DFT results

MnRh5Cu2 (I4/mmm) (+1.6% biaxial strain in the (100) plane, other dimensions held) was studied in HSEsol, where its calculated bandgap energy equals 0.00 eV. Within DD-r²SCANH, Be2S3Te2Zn3 (R3m, no. 160) (shear strain of +5.4% between the [0001] and [1-100] directions) is found to have a calculated bandgap energy of 1.92 eV. Within rev-vdW-DF2, CCuNO (Pm, no. 6) is found to have a mass per unit volume of 3.878 g/cm³, an avg. NN distance r_NN of 1.420 Å, a unit cell dimension a of 3.184 Å, a b lattice parameter of 5.360 Å, a cell length c of 5.389 Å and an interaxial angle β in the conventional cell of 100.6 °. Hg4ZnSeTe4 (R3m) (+1% uniaxial strain along [0001], other dimensions held) was studied in Stillinger-Weber (force field), where its energy difference ΔE with respect to the unstrained lattice equals 0.677 meV per atom and its uniaxial tensile stress (negative in compression) equals 0.689 GPa. Within rVV10, C6H6ClNO (P21, no. 4) is found to have a mean first-shell distance ⟨R⟩ for the Cl site of 1.751 Å. Within GGA-PBEsol, LiYbSe2 (lithium ytterbium selenide) (R-3m, no. 166) (remark: 4f levels left out) is found to have an orientationally averaged effective hole mass (harmonic average) of 0.608 m₀, a G_H of 30.83 GPa, a Hill-averaged Young's modulus of 76.08 GPa, an elastic stiffness c11 of 107.2 GPa and an elastic stiffness c12 of 27.84 GPa. Ag2CuNTe4 (I-4, no. 82) was studied in r²SCAN, where its formation energy per atom equals 0.31 eV atom⁻¹. ClOSb (P4/nmm, no. 129) was studied in PBEsol+SOC, where its calculated direct gap E_g,dir equals 2.521 eV. CaSnO3 (R-3) (+2.25% shear strain between [1-100] and [11-20]) was studied in HSE, where its strong-absorption edge at α = 10 × 10⁴ cm⁻¹ equals 5.410 eV, its optical reflectivity at a wavelength of 589 nm equals 8.826 %, its optical constant n at 589 nm equals 1.845, its absorption index k at 589 nm equals 0.000, its optical constant n at 193 nm equals 2.200 and its absorption index k at 193 nm equals 0.332. Within GGA-PBEsol, intermetallic Hf2NbAl (Cmcm, no. 63) is found to have a volume of 18.8 A^3/atom. Within HSE, intermetallic MnRh2Cu6 (C2/m, no. 12) is found to have a calculated bandgap energy of 0.00 eV. TaMnNi5Rh (Pmmm) (+1.6% uniaxial strain along [010]) was studied in LDA, where its total magnetic moment per atom equals 0.51 μB per atom. Within GGA-PBEsol, SnMnO4 (tin manganese oxide) (P21/c, no. 14) is found to have a highest spin magnetic moment among all atomic sites of 2.633 μB. Within GGA-PBEsol, KAlSe2 (potassium aluminum selenide) (I4/mcm, no. 140) is found to have a CBM effective mass of 0.21 m₀. Within HSE, In2ZrCl6 (indium zirconium chloride) (P-31m, no. 162) (P = 3 GPa) is found to have a calculated direct gap E_g,dir of 2.311 eV. Within PET-OMAD-S (machine-learned potential), intermetallic Ta3Pt4 (I4/mmm, no. 139) is found to have a formation energy per atom of -0.68 eV atom⁻¹. Heusler Co2MnSi (+1.6% biaxial strain parallel to (001), zero out-of-plane strain) was studied in WC, where its total magnetic moment per atom equals 1.25 μB per atom. Experiment gives unstrained Co2MnSi (Fm-3m) a saturation moment per atom of 1.27 μB (ground state). C4H10Se (P1, no. 1) was studied in HSE06+D3, where its volume equals 9.7 A^3/atom. PtHgF6 (R-3) was studied in TASK (remark: doubtful), where its orientationally averaged effective hole mass (harmonic average) equals 3.082 m₀. Within r²SCAN, intermetallic Mo3Pt3Co2 (Pmm2, no. 25) (shear strain of +4.5% between the [001] and [100] directions) is found to have a N(E) within ~0.2 eV of E_F of 0.782 states/eV per atom, a spin polarization near the Fermi level of -21.34 % and a highest spin magnetic moment among all atomic sites of 1.824 μB. Within GGA-PBEsol, AgS2Sb (Pnma, no. 62) (remark: doubtful) is found to have a CBM effective mass of 0.33 m₀. Sc2Fe2Ge3 (scandium iron germanide) (Cmcm, no. 63) was studied in HSE, where its total magnetic moment per atom equals 0.79 μB per atom. intermetallic Cr2RhPt (Cmmm, no. 65) (at the lattice parameters of V2RhPt) was studied in PBEsol+SOC, where its total magnetic moment per atom equals 0.27 μB per atom. Within HSE, intermetallic Mg3LaSc2 (P4/mmm, no. 123) is found to have a calculated bandgap energy of 0.00 eV.